Simulation summary

Q: What does rev-vdW-DF2 give for an ordered monolayer of the phosphonic acid C11H23O3P (R-PO(OH)2 → RPO3H* + ½ H2, R = undec-10-enyl) on unmodified iridium (111) (5.24 molecules/nm², 1 per cell) (remark: this kind of calculation missed its lab check; such tilts were far too large)?
A: The cant angle of the chains from the surface normal is 19 deg.